Relaxed structures from a DFT study of Ge at the Σ5 (001) twist grain boundary in fcc Ir

They can include metastable forms and reference structures, such as a clean host or a free molecule. Learned potentials proposed many of the starting structures, and made any amorphous part.

A periodic cell (GeIr139), relaxed in r2SCAN with the first 20 atoms held:
140
Lattice="6.0794 6.0794 0 -6.0794 6.0794 0 -1.2228 -2.4329 27.4378" pbc="T T T"
Ir -0.001 0.001 0.864
Ir -0.001 6.08 0.864
Ir -1.23 2.445 1.172
Ir 1.23 3.635 1.172
Ir -2.444 4.85 1.172
Ir 3.635 4.849 1.172
Ir -3.634 7.31 1.171
Ir 2.445 7.31 1.171
Ir -1.23 8.524 1.172
Ir 1.23 9.714 1.172
Ir -1.815 -0.624 26.271
Ir -0.621 1.839 26.271
Ir -3.026 3.052 26.274
Ir 3.053 3.052 26.274
Ir -5.492 4.243 26.271
Ir 0.587 4.243 26.271
Ir -1.815 5.455 26.271
Ir -0.621 7.919 26.271
Ir -4.259 6.686 26.572
Ir 1.82 6.686 26.572
Ir 0.609 1.811 3.002
Ir -3.037 3.041 3.041
Ir 3.043 3.04 3.042
Ir -0.602 4.269 3.002
Ir -4.265 5.474 3.002
Ir 1.815 5.473 3.003
Ir -1.808 6.687 3.003
Ir 4.271 6.686 3.003
Ir 0.608 7.891 3.002
Ir -0.602 10.348 3.003
Ir 0.006 0.001 4.944
Ir -1.199 2.436 4.941
Ir 1.21 3.647 4.941
Ir -2.429 4.877 4.94
Ir 3.651 4.877 4.941
Ir 0.005 6.081 4.943
Ir -3.64 7.287 4.943
Ir 2.44 7.285 4.941
Ir -1.199 8.514 4.943
Ir 1.211 9.725 4.94
Ir 0.63 1.824 6.864
Ir -3.031 3.042 6.864
Ir 3.048 3.045 6.868
Ir -0.616 4.259 6.864
Ir -4.25 5.458 6.863
Ir 1.829 5.459 6.865
Ir -1.814 6.703 6.863
Ir 4.267 6.703 6.865
Ir 0.632 7.901 6.864
Ir -0.611 10.338 6.867
Ir 0.011 0.005 8.787
Ir -1.195 2.435 8.791
Ir 1.21 3.648 8.787
Ir -2.425 4.876 8.79
Ir 3.657 4.881 8.786
Ir 0.008 6.078 8.788
Ir -3.636 7.285 8.786
Ir 2.445 7.288 8.788
Ir -1.19 8.514 8.787
Ir 1.221 9.724 8.79
Ir -1.79 0.614 10.741
Ir 0.614 1.816 10.729
Ir -3.021 3.039 10.697
Ir 3.053 3.042 10.676
Ir -0.596 4.272 10.732
Ir -4.257 5.476 10.722
Ir 1.83 5.482 10.717
Ir -1.803 6.686 10.723
Ir 0.618 7.89 10.728
Ir -0.593 10.35 10.72
Ir -4.832 3.633 12.547
Ir 1.258 3.641 12.539
Ir 3.647 4.843 12.539
Ir -1.199 2.461 12.63
Ir -2.444 4.851 12.56
Ir -3.625 7.32 12.551
Ir 2.466 7.308 12.562
Ir -1.222 8.527 12.553
Ir 0.006 6.085 12.841
Ir 0.013 -0.017 12.852
Ir -3.092 3.045 14.62
Ir 3.006 3.023 14.596
Ge -0.595 1.756 14.879
Ir -5.518 4.276 14.881
Ir 0.57 4.296 14.859
Ir -1.815 5.484 14.892
Ir 4.252 5.457 14.881
Ir -4.274 6.656 14.876
Ir 1.791 6.684 14.887
Ir -0.616 7.885 14.898
Ir -2.448 1.239 16.702
Ir 1.214 2.433 16.708
Ir -1.242 3.651 16.717
Ir -3.667 4.851 16.719
Ir 2.409 4.857 16.711
Ir -2.455 7.301 16.72
Ir 1.219 8.517 16.718
Ir -1.252 9.726 16.717
Ir -0.018 -0.005 16.771
Ir -0.005 6.082 16.766
Ir -1.854 -0.599 18.65
Ir -0.622 1.836 18.646
Ir -3.051 3.037 18.649
Ir 3.027 3.045 18.649
Ir -5.483 4.241 18.657
Ir 0.591 4.242 18.653
Ir -1.853 5.481 18.655
Ir -4.266 6.69 18.658
Ir 1.809 6.681 18.672
Ir -0.62 7.918 18.661
Ir -0.013 -0.007 20.583
Ir -2.438 1.226 20.576
Ir -4.882 2.433 20.577
Ir 1.197 2.423 20.577
Ir -1.228 3.656 20.569
Ir -3.661 4.866 20.579
Ir 2.42 4.865 20.583
Ir -0.002 6.074 20.579
Ir -2.437 7.296 20.575
Ir -1.239 9.732 20.565
Ir -1.832 -0.598 22.501
Ir -0.62 1.814 22.502
Ir -3.06 3.045 22.494
Ir 3.018 3.042 22.496
Ir -5.471 4.253 22.501
Ir 0.609 4.252 22.503
Ir -1.829 5.483 22.499
Ir -4.263 6.688 22.506
Ir 1.816 6.689 22.507
Ir -0.62 7.895 22.501
Ir 0.003 0.001 24.441
Ir -2.452 1.218 24.442
Ir -4.868 2.423 24.438
Ir 1.212 2.421 24.438
Ir -1.223 3.647 24.397
Ir -3.654 4.873 24.443
Ir 2.426 4.874 24.443
Ir 0.005 6.081 24.444
Ir -2.451 7.294 24.442
Ir -1.225 9.725 24.398

A periodic cell (GeIr139), relaxed in r2SCAN with the first 20 atoms held:
140
Lattice="6.0794 6.0794 0 -6.0794 6.0794 0 -1.2228 -2.4329 27.4378" pbc="T T T"
Ir -0.001 0.001 0.864
Ir -0.001 6.08 0.864
Ir -1.23 2.445 1.172
Ir 1.23 3.635 1.172
Ir -2.444 4.85 1.172
Ir 3.635 4.849 1.172
Ir -3.634 7.31 1.171
Ir 2.445 7.31 1.171
Ir -1.23 8.524 1.172
Ir 1.23 9.714 1.172
Ir -1.815 -0.624 26.271
Ir -0.621 1.839 26.271
Ir -3.026 3.052 26.274
Ir 3.053 3.052 26.274
Ir -5.492 4.243 26.271
Ir 0.587 4.243 26.271
Ir -1.815 5.455 26.271
Ir -0.621 7.919 26.271
Ir -4.259 6.686 26.572
Ir 1.82 6.686 26.572
Ir 0.606 1.814 3.002
Ir -3.039 3.042 3.041
Ir 3.04 3.042 3.042
Ir -0.605 4.271 3.002
Ir -4.267 5.476 3.003
Ir 1.813 5.475 3.004
Ir -1.811 6.688 3.003
Ir 4.269 6.688 3.003
Ir 0.606 7.892 3.001
Ir -0.605 10.35 3.002
Ir 0 0.005 4.943
Ir -1.203 2.44 4.941
Ir 1.204 3.651 4.942
Ir -2.434 4.88 4.941
Ir 3.646 4.881 4.942
Ir 0 6.085 4.944
Ir -3.645 7.289 4.941
Ir 2.436 7.29 4.939
Ir -1.205 8.518 4.942
Ir 1.205 9.729 4.94
Ir 0.623 1.828 6.864
Ir -3.04 3.047 6.864
Ir 3.037 3.048 6.867
Ir -0.623 4.266 6.865
Ir -4.258 5.463 6.864
Ir 1.822 5.468 6.866
Ir -1.821 6.709 6.864
Ir 4.261 6.709 6.864
Ir 0.624 7.908 6.863
Ir -0.623 10.344 6.865
Ir 0.003 0.008 8.788
Ir -1.207 2.445 8.789
Ir 1.201 3.656 8.787
Ir -2.433 4.883 8.791
Ir 3.646 4.889 8.787
Ir -0.003 6.089 8.786
Ir -3.646 7.289 8.787
Ir 2.435 7.3 8.79
Ir -1.204 8.522 8.785
Ir 1.205 9.732 8.79
Ir -1.809 0.618 10.727
Ir 0.599 1.829 10.717
Ir -3.036 3.058 10.697
Ir 3.04 3.052 10.676
Ir -0.613 4.291 10.742
Ir -4.271 5.484 10.73
Ir 1.813 5.485 10.718
Ir -1.814 6.693 10.728
Ir 0.606 7.901 10.725
Ir -0.605 10.357 10.724
Ir 1.239 3.649 12.538
Ir -3.636 7.336 12.541
Ir 2.453 7.326 12.549
Ir -1.236 8.53 12.548
Ir -1.224 2.465 12.561
Ir -4.85 3.637 12.559
Ir -2.459 4.878 12.63
Ir 3.632 4.855 12.554
Ir -0.002 0.002 12.84
Ir 0.017 6.09 12.852
Ir -3.051 2.99 14.621
Ir 3.051 3.012 14.596
Ir -0.612 1.798 14.893
Ir -5.49 4.269 14.892
Ir 0.613 4.255 14.88
Ge -1.762 5.49 14.879
Ir 4.268 5.471 14.894
Ir 1.794 6.649 14.877
Ir -4.306 6.656 14.856
Ir -0.584 7.891 14.88
Ir -2.447 1.219 16.719
Ir 1.22 2.415 16.711
Ir -1.247 3.64 16.698
Ir -3.662 4.845 16.724
Ir 2.423 4.836 16.722
Ir -2.443 7.292 16.707
Ir 1.225 8.498 16.716
Ir -1.232 9.709 16.713
Ir -0.007 -0.001 16.767
Ir 0.001 6.064 16.771
Ir -3.045 3.033 18.648
Ir 3.027 3.033 18.649
Ir -1.845 5.463 18.646
Ir -0.616 7.897 18.649
Ir -1.846 -0.614 18.66
Ir -0.608 1.813 18.666
Ir -5.486 4.231 18.655
Ir 0.594 4.232 18.652
Ir -4.247 6.673 18.661
Ir 1.831 6.679 18.662
Ir -0.007 -0.006 20.579
Ir -2.442 1.216 20.576
Ir -4.88 2.413 20.58
Ir 1.204 2.416 20.583
Ir -1.225 3.646 20.568
Ir 2.428 4.847 20.574
Ir -3.653 4.857 20.577
Ir -0.006 6.062 20.583
Ir -2.433 7.297 20.577
Ir -1.214 9.727 20.567
Ir -1.828 -0.603 22.501
Ir -0.617 1.81 22.503
Ir -3.057 3.037 22.493
Ir 3.025 3.037 22.495
Ir -5.466 4.249 22.498
Ir 0.615 4.246 22.502
Ir -1.827 5.476 22.501
Ir -4.26 6.682 22.508
Ir 1.819 6.681 22.506
Ir -0.616 7.889 22.501
Ir 0.007 -0.001 24.444
Ir -2.45 1.211 24.441
Ir -4.865 2.42 24.444
Ir 1.214 2.419 24.444
Ir -1.224 3.643 24.399
Ir -3.653 4.871 24.436
Ir 2.428 4.87 24.439
Ir 0.007 6.076 24.442
Ir -2.447 7.293 24.44
Ir -1.22 9.723 24.398

A periodic cell (GeIr139), relaxed in r2SCAN with the first 20 atoms held:
140
Lattice="6.0794 6.0794 0 -6.0794 6.0794 0 -1.2228 -2.4329 27.4378" pbc="T T T"
Ir -0.001 0.001 0.864
Ir -0.001 6.08 0.864
Ir -1.23 2.445 1.172
Ir 1.23 3.635 1.172
Ir -2.444 4.85 1.172
Ir 3.635 4.849 1.172
Ir -3.634 7.31 1.171
Ir 2.445 7.31 1.171
Ir -1.23 8.524 1.172
Ir 1.23 9.714 1.172
Ir -1.815 -0.624 26.271
Ir -0.621 1.839 26.271
Ir -3.026 3.052 26.274
Ir 3.053 3.052 26.274
Ir -5.492 4.243 26.271
Ir 0.587 4.243 26.271
Ir -1.815 5.455 26.271
Ir -0.621 7.919 26.271
Ir -4.259 6.686 26.572
Ir 1.82 6.686 26.572
Ir 0.606 1.808 3.001
Ir -3.039 3.039 3.041
Ir 3.04 3.037 3.043
Ir -0.603 4.265 3.004
Ir -4.267 5.47 2.999
Ir 1.812 5.472 2.998
Ir -1.808 6.684 3.003
Ir 4.267 6.685 3.004
Ir 0.608 7.889 3.003
Ir -0.606 10.345 3.004
Ir 0.001 -0.005 4.942
Ir -1.203 2.429 4.942
Ir 1.207 3.638 4.942
Ir -2.432 4.872 4.939
Ir 3.647 4.871 4.941
Ir 0.003 6.074 4.945
Ir -3.644 7.279 4.941
Ir 2.437 7.282 4.944
Ir -1.204 8.509 4.942
Ir 1.206 9.72 4.94
Ir 0.622 1.805 6.869
Ir -3.037 3.042 6.87
Ir 3.042 3.031 6.866
Ir -0.611 4.251 6.866
Ir 1.826 5.45 6.862
Ir -4.256 5.45 6.86
Ir -1.817 6.694 6.865
Ir 4.251 6.695 6.867
Ir 0.626 7.894 6.865
Ir -0.62 10.331 6.866
Ir 0.006 -0.006 8.785
Ir -1.198 2.424 8.78
Ir 1.203 3.64 8.785
Ir -2.437 4.856 8.775
Ir 3.652 4.861 8.791
Ir 0 6.075 8.786
Ir -3.639 7.271 8.789
Ir 2.442 7.271 8.786
Ir -1.199 8.502 8.795
Ir 1.202 9.715 8.788
Ir -1.813 0.591 10.724
Ir 0.608 1.795 10.72
Ir -3.036 3.038 10.677
Ir 3.036 3.025 10.671
Ir -0.597 4.264 10.723
Ir -4.264 5.458 10.73
Ir 1.811 5.462 10.723
Ir -1.797 6.675 10.737
Ir 0.613 7.883 10.722
Ir -0.602 10.337 10.736
Ir -1.23 2.432 12.546
Ir -2.435 4.839 12.55
Ir 2.448 7.31 12.549
Ir -4.818 3.618 12.583
Ir 1.24 3.608 12.56
Ir 3.615 4.853 12.564
Ir -3.656 7.297 12.558
Ge -1.282 8.531 12.562
Ir -0.013 -0.029 12.848
Ir 0.007 6.032 12.824
Ir -3.038 3.042 14.603
Ir 3.02 3.051 14.593
Ir -0.588 7.918 14.813
Ir -0.601 1.813 14.89
Ir -5.484 4.294 14.902
Ir 0.585 4.285 14.892
Ir -1.817 5.502 14.878
Ir 4.277 5.491 14.889
Ir -4.284 6.687 14.897
Ir 1.804 6.675 14.878
Ir -2.439 1.232 16.72
Ir 1.225 2.442 16.719
Ir -1.235 3.658 16.709
Ir -3.646 4.871 16.726
Ir 2.427 4.864 16.719
Ir -0.006 6.098 16.745
Ir -2.432 7.324 16.701
Ir 1.227 8.52 16.709
Ir -1.229 9.733 16.709
Ir -0.001 0.013 16.768
Ir -3.048 3.046 18.645
Ir 3.037 3.048 18.648
Ir -0.61 7.92 18.649
Ir -1.839 -0.597 18.656
Ir -0.61 1.846 18.654
Ir -5.477 4.25 18.654
Ir 0.601 4.259 18.65
Ir -1.837 5.485 18.653
Ir -4.246 6.694 18.662
Ir 1.829 6.692 18.658
Ir 0.001 0 20.582
Ir -2.43 1.231 20.577
Ir -4.874 2.428 20.578
Ir 1.205 2.433 20.576
Ir -1.223 3.662 20.569
Ir -3.651 4.87 20.578
Ir 2.427 4.87 20.578
Ir -0.002 6.079 20.585
Ir -2.429 7.311 20.576
Ir -1.22 9.74 20.57
Ir -1.825 -0.593 22.5
Ir -0.615 1.819 22.5
Ir -3.054 3.047 22.495
Ir 3.025 3.048 22.494
Ir -5.464 4.257 22.501
Ir 0.615 4.257 22.502
Ir -1.826 5.486 22.502
Ir -4.258 6.693 22.506
Ir 1.822 6.692 22.507
Ir -0.614 7.898 22.502
Ir 0.008 0.004 24.443
Ir -2.449 1.218 24.441
Ir -4.864 2.425 24.439
Ir 1.214 2.425 24.439
Ir -1.222 3.648 24.398
Ir -3.65 4.876 24.438
Ir 2.428 4.875 24.439
Ir 0.007 6.083 24.444
Ir -2.449 7.298 24.441
Ir -1.221 9.727 24.398

A periodic cell (GeIr139), relaxed in r2SCAN with the first 20 atoms held:
140
Lattice="6.0794 6.0794 0 -6.0794 6.0794 0 -1.2228 -2.4329 27.4378" pbc="T T T"
Ir -0.001 0.001 0.864
Ir -0.001 6.08 0.864
Ir -1.23 2.445 1.172
Ir 1.23 3.635 1.172
Ir -2.444 4.85 1.172
Ir 3.635 4.849 1.172
Ir -3.634 7.31 1.171
Ir 2.445 7.31 1.171
Ir -1.23 8.524 1.172
Ir 1.23 9.714 1.172
Ir -1.815 -0.624 26.271
Ir -0.621 1.839 26.271
Ir -3.026 3.052 26.274
Ir 3.053 3.052 26.274
Ir -5.492 4.243 26.271
Ir 0.587 4.243 26.271
Ir -1.815 5.455 26.271
Ir -0.621 7.919 26.271
Ir -4.259 6.686 26.572
Ir 1.82 6.686 26.572
Ir 0.61 1.81 2.996
Ir -3.037 3.04 3.042
Ir 3.043 3.04 3.043
Ir -0.602 4.267 3.002
Ir -4.262 5.473 3.005
Ir 1.816 5.472 3.005
Ir -1.807 6.685 3.002
Ir 4.271 6.687 3.004
Ir 0.608 7.89 2.998
Ir -0.601 10.35 3.002
Ir 0.007 0.002 4.945
Ir -1.199 2.435 4.944
Ir 1.21 3.645 4.942
Ir -2.427 4.876 4.941
Ir 3.652 4.875 4.941
Ir 0.008 6.078 4.943
Ir -3.636 7.285 4.941
Ir 2.442 7.284 4.939
Ir -1.197 8.514 4.941
Ir 1.21 9.727 4.94
Ir 0.634 1.824 6.862
Ir -3.04 3.042 6.871
Ir 3.051 3.04 6.867
Ir -0.614 4.249 6.867
Ir -4.248 5.467 6.865
Ir 1.83 5.458 6.865
Ir -1.802 6.699 6.868
Ir 4.267 6.703 6.865
Ir 0.633 7.901 6.859
Ir -0.613 10.339 6.866
Ir 0.008 -0.002 8.786
Ir -1.188 2.439 8.787
Ir 1.222 3.65 8.791
Ir -2.423 4.879 8.781
Ir 3.66 4.878 8.794
Ir 0.008 6.084 8.785
Ir -3.638 7.28 8.785
Ir 2.447 7.279 8.789
Ir -1.19 8.519 8.79
Ir 1.227 9.72 8.776
Ir -1.801 0.61 10.721
Ir 0.621 1.809 10.725
Ir -3.035 3.041 10.676
Ir 3.058 3.033 10.671
Ir -0.586 4.266 10.725
Ir -4.26 5.479 10.723
Ir 1.824 5.475 10.732
Ir -1.791 6.685 10.72
Ir 0.626 7.894 10.732
Ir -0.593 10.36 10.739
Ir -1.223 2.443 12.548
Ir -2.431 4.844 12.546
Ir -4.835 3.642 12.551
Ir 1.23 3.615 12.563
Ge 3.628 4.792 12.561
Ir -3.602 7.317 12.561
Ir 2.47 7.335 12.584
Ir -1.213 8.498 12.56
Ir 0.051 0.001 12.82
Ir 0.033 6.06 12.848
Ir -3.048 3.046 14.604
Ir 3.026 3.023 14.593
Ir 4.237 5.501 14.807
Ir -0.605 1.811 14.884
Ir -5.508 4.266 14.88
Ir 0.584 4.279 14.891
Ir -1.819 5.487 14.886
Ir -4.293 6.671 14.889
Ir 1.776 6.68 14.898
Ir -0.614 7.881 14.904
Ir -0.023 0 16.746
Ir -2.448 1.227 16.712
Ir 1.214 2.432 16.717
Ir -1.242 3.647 16.714
Ir -3.666 4.852 16.714
Ir 2.418 4.856 16.714
Ir -2.452 7.304 16.722
Ir 1.207 8.518 16.724
Ir -1.255 9.735 16.695
Ir -0.015 6.083 16.768
Ir -1.848 -0.605 18.65
Ir -3.053 3.037 18.646
Ir 3.024 3.043 18.648
Ir -0.619 1.833 18.651
Ir -5.489 4.248 18.652
Ir 0.592 4.245 18.655
Ir -1.855 5.475 18.654
Ir -4.265 6.683 18.657
Ir 1.824 6.686 18.661
Ir -0.622 7.917 18.654
Ir -0.011 -0.006 20.585
Ir -2.437 1.225 20.577
Ir -4.882 2.424 20.578
Ir 1.197 2.423 20.579
Ir -1.229 3.656 20.571
Ir -3.661 4.862 20.577
Ir 2.421 4.864 20.577
Ir -0.012 6.075 20.581
Ir -2.442 7.304 20.576
Ir -1.229 9.735 20.57
Ir -1.831 -0.597 22.501
Ir -0.62 1.815 22.503
Ir -3.059 3.043 22.495
Ir 3.019 3.043 22.494
Ir -5.47 4.252 22.5
Ir 0.61 4.253 22.5
Ir -1.832 5.482 22.5
Ir -4.264 6.688 22.508
Ir 1.815 6.689 22.506
Ir -0.621 7.894 22.501
Ir 0.005 0.001 24.443
Ir -2.452 1.216 24.442
Ir -4.868 2.422 24.44
Ir 1.213 2.423 24.44
Ir -1.223 3.646 24.398
Ir -3.653 4.873 24.438
Ir 2.426 4.874 24.438
Ir 0.004 6.08 24.443
Ir -2.452 7.294 24.441
Ir -1.224 9.725 24.398

A periodic cell (GeIr139), relaxed in r2SCAN with the first 20 atoms held:
140
Lattice="6.0794 6.0794 0 -6.0794 6.0794 0 -1.2228 -2.4329 27.4378" pbc="T T T"
Ir -0.001 0.001 0.864
Ir -0.001 6.08 0.864
Ir -1.23 2.445 1.172
Ir 1.23 3.635 1.172
Ir -2.444 4.85 1.172
Ir 3.635 4.849 1.172
Ir -3.634 7.31 1.171
Ir 2.445 7.31 1.171
Ir -1.23 8.524 1.172
Ir 1.23 9.714 1.172
Ir -1.815 -0.624 26.271
Ir -0.621 1.839 26.271
Ir -3.026 3.052 26.274
Ir 3.053 3.052 26.274
Ir -5.492 4.243 26.271
Ir 0.587 4.243 26.271
Ir -1.815 5.455 26.271
Ir -0.621 7.919 26.271
Ir -4.259 6.686 26.572
Ir 1.82 6.686 26.572
Ir 0.603 1.809 3.002
Ir -3.042 3.04 3.041
Ir 3.037 3.041 3.043
Ir -0.607 4.269 2.999
Ir -4.268 5.473 3.005
Ir 1.809 5.475 3.003
Ir -1.813 6.688 3.005
Ir 4.264 6.686 3.004
Ir 0.604 7.893 3.001
Ir -0.607 10.349 2.997
Ir -0.004 0 4.944
Ir -1.207 2.434 4.941
Ir 1.2 3.647 4.941
Ir -2.44 4.877 4.939
Ir 3.639 4.876 4.941
Ir -0.005 6.083 4.943
Ir -3.65 7.286 4.941
Ir 2.43 7.284 4.942
Ir -1.208 8.516 4.943
Ir 1.202 9.725 4.944
Ir 0.615 1.822 6.866
Ir -3.037 3.04 6.871
Ir 3.031 3.041 6.866
Ir -0.63 4.26 6.859
Ir -4.265 5.458 6.866
Ir 1.804 5.462 6.869
Ir -1.827 6.703 6.864
Ir 4.251 6.695 6.865
Ir 0.616 7.911 6.866
Ir -0.631 10.337 6.863
Ir -0.005 0.005 8.786
Ir -1.224 2.441 8.776
Ir 1.193 3.642 8.79
Ir -2.444 4.882 8.789
Ir 3.64 4.88 8.785
Ir -0.006 6.077 8.785
Ir -3.657 7.283 8.795
Ir 2.425 7.282 8.78
Ir -1.219 8.511 8.792
Ir 1.191 9.721 8.787
Ir -1.816 0.603 10.723
Ir 0.597 1.802 10.739
Ir -3.04 3.04 10.676
Ir 3.026 3.049 10.672
Ir -0.622 4.269 10.732
Ir -4.276 5.472 10.721
Ir 1.793 5.477 10.719
Ir -1.821 6.686 10.733
Ir 0.59 7.897 10.726
Ir -0.617 10.354 10.725
Ir -4.849 3.64 12.548
Ir 2.437 7.317 12.547
Ir -1.237 2.44 12.551
Ir 1.219 3.666 12.559
Ir -2.465 4.825 12.585
Ir 3.607 4.845 12.561
Ge -3.624 7.368 12.562
Ir -1.223 8.548 12.565
Ir -0.044 -0.003 12.819
Ir -0.022 6.097 12.849
Ir -3.042 3.034 14.603
Ir 3.046 3.057 14.591
Ir -4.246 6.659 14.805
Ir -0.585 1.812 14.883
Ir -5.487 4.268 14.882
Ir 0.602 4.275 14.902
Ir -1.786 5.479 14.9
Ir 4.283 5.489 14.892
Ir 1.809 6.673 14.884
Ir -0.597 7.878 14.894
Ir 0.016 0.003 16.745
Ir -2.426 1.226 16.715
Ir 1.247 2.424 16.698
Ir -1.215 3.639 16.722
Ir -3.644 4.851 16.712
Ir 2.439 4.853 16.723
Ir -2.431 7.301 16.713
Ir 1.234 8.51 16.717
Ir -1.222 9.726 16.714
Ir 0.009 6.078 16.768
Ir -3.038 3.041 18.646
Ir 3.044 3.035 18.648
Ir -1.824 -0.604 18.651
Ir -0.599 1.83 18.652
Ir -5.469 4.244 18.651
Ir 0.614 4.241 18.655
Ir -1.834 5.473 18.654
Ir -4.241 6.684 18.657
Ir 1.844 6.683 18.661
Ir -0.601 7.912 18.655
Ir 0.005 -0.009 20.585
Ir -2.421 1.226 20.577
Ir -4.867 2.422 20.578
Ir 1.213 2.422 20.577
Ir -1.214 3.654 20.57
Ir -3.646 4.863 20.578
Ir 2.439 4.864 20.576
Ir 0.005 6.068 20.581
Ir -2.423 7.303 20.577
Ir -1.213 9.733 20.571
Ir -1.82 -0.598 22.503
Ir -0.609 1.814 22.502
Ir -3.05 3.042 22.494
Ir 3.031 3.043 22.494
Ir -5.459 4.251 22.503
Ir 0.621 4.25 22.501
Ir -1.82 5.481 22.5
Ir -4.253 6.687 22.506
Ir 1.827 6.688 22.504
Ir -0.609 7.892 22.5
Ir 0.011 0.001 24.444
Ir -2.447 1.215 24.441
Ir -4.862 2.422 24.439
Ir 1.218 2.422 24.439
Ir -1.218 3.646 24.399
Ir -3.648 4.872 24.438
Ir 2.431 4.873 24.437
Ir 0.011 6.08 24.444
Ir -2.446 7.294 24.441
Ir -1.219 9.725 24.399

A periodic cell (GeIr139), relaxed in r2SCAN with the first 20 atoms held:
140
Lattice="6.0794 6.0794 0 -6.0794 6.0794 0 -1.2228 -2.4329 27.4378" pbc="T T T"
Ir -0.001 0.001 0.864
Ir -0.001 6.08 0.864
Ir -1.23 2.445 1.172
Ir 1.23 3.635 1.172
Ir -2.444 4.85 1.172
Ir 3.635 4.849 1.172
Ir -3.634 7.31 1.171
Ir 2.445 7.31 1.171
Ir -1.23 8.524 1.172
Ir 1.23 9.714 1.172
Ir -1.815 -0.624 26.271
Ir -0.621 1.839 26.271
Ir -3.026 3.052 26.274
Ir 3.053 3.052 26.274
Ir -5.492 4.243 26.271
Ir 0.587 4.243 26.271
Ir -1.815 5.455 26.271
Ir -0.621 7.919 26.271
Ir -4.259 6.686 26.572
Ir 1.82 6.686 26.572
Ir 0.607 1.808 3.002
Ir -3.039 3.038 3.042
Ir 3.041 3.038 3.041
Ir -0.604 4.265 3.003
Ir -4.265 5.471 3.004
Ir 1.813 5.471 3.003
Ir -1.809 6.683 3.003
Ir 4.269 6.684 3.004
Ir 0.608 7.888 3.002
Ir -0.604 10.346 3.001
Ir 0.003 -0.005 4.944
Ir -1.201 2.429 4.942
Ir 1.207 3.641 4.941
Ir -2.431 4.871 4.941
Ir 3.648 4.87 4.94
Ir 0.003 6.076 4.943
Ir -3.642 7.28 4.941
Ir 2.437 7.279 4.943
Ir -1.202 8.51 4.941
Ir 1.208 9.721 4.943
Ir 0.626 1.815 6.865
Ir -3.033 3.033 6.867
Ir 3.044 3.033 6.864
Ir -0.619 4.252 6.864
Ir 1.823 5.45 6.865
Ir -4.254 5.451 6.865
Ir -1.818 6.696 6.864
Ir 4.261 6.692 6.866
Ir 0.627 7.895 6.864
Ir -0.62 10.331 6.864
Ir 0.007 -0.009 8.787
Ir -1.196 2.423 8.787
Ir 1.212 3.635 8.788
Ir -2.429 4.871 8.787
Ir 3.647 4.859 8.791
Ir 0.001 6.073 8.788
Ir -3.642 7.276 8.792
Ir 2.437 7.271 8.787
Ir -1.201 8.506 8.79
Ir 1.209 9.716 8.786
Ir -1.808 0.595 10.718
Ir 0.617 1.792 10.742
Ir -3.033 3.028 10.676
Ir 3.042 3.021 10.698
Ir -0.594 4.253 10.717
Ir -4.261 5.467 10.729
Ir 1.813 5.463 10.727
Ir -1.805 6.676 10.731
Ir 0.61 7.883 10.725
Ir -0.601 10.339 10.724
Ir -1.23 2.434 12.538
Ir -4.835 3.631 12.549
Ir -2.437 4.822 12.54
Ir 3.634 4.834 12.547
Ir 1.231 3.618 12.561
Ir -3.613 7.282 12.633
Ir 2.455 7.304 12.556
Ir -1.222 8.524 12.558
Ir 0.012 6.075 12.841
Ir -0.009 -0.01 12.857
Ir -3.063 3.066 14.596
Ir 3.039 3.089 14.621
Ir -0.632 1.822 14.883
Ir -5.512 4.264 14.878
Ir 0.595 4.279 14.891
Ir -1.787 5.503 14.857
Ir 4.272 5.51 14.879
Ge -4.332 6.668 14.877
Ir 1.798 6.689 14.893
Ir -0.606 7.889 14.895
Ir -2.44 1.241 16.724
Ir 1.234 2.438 16.701
Ir -1.231 3.663 16.709
Ir -3.651 4.865 16.708
Ir 2.43 4.859 16.719
Ir -2.436 7.312 16.723
Ir 1.221 8.527 16.716
Ir -1.237 9.738 16.714
Ir -0.011 0.017 16.77
Ir -0.003 6.082 16.767
Ir -3.043 3.044 18.65
Ir 3.03 3.046 18.648
Ir -5.474 4.259 18.649
Ir -1.844 -0.6 18.656
Ir -0.606 1.845 18.653
Ir 0.597 4.265 18.667
Ir -1.845 5.486 18.655
Ir -4.248 6.695 18.654
Ir 1.832 6.693 18.669
Ir -0.605 7.926 18.654
Ir -0.003 0.001 20.583
Ir -2.434 1.241 20.573
Ir -4.884 2.429 20.576
Ir 1.206 2.43 20.576
Ir -1.222 3.661 20.575
Ir -3.652 4.87 20.577
Ir 2.436 4.871 20.577
Ir -0.001 6.07 20.579
Ir -2.431 7.31 20.576
Ir -1.22 9.743 20.572
Ir -1.825 -0.591 22.502
Ir -0.616 1.819 22.502
Ir -3.057 3.049 22.496
Ir 3.026 3.048 22.493
Ir -5.465 4.256 22.5
Ir 0.616 4.255 22.503
Ir -1.827 5.487 22.502
Ir -4.26 6.693 22.506
Ir 1.821 6.693 22.506
Ir -0.614 7.895 22.5
Ir 0.007 0.004 24.443
Ir -2.45 1.218 24.442
Ir -4.866 2.424 24.439
Ir 1.216 2.426 24.439
Ir -1.221 3.648 24.402
Ir -3.652 4.875 24.438
Ir 2.428 4.877 24.437
Ir 0.008 6.082 24.444
Ir -2.448 7.296 24.44
Ir -1.222 9.728 24.402
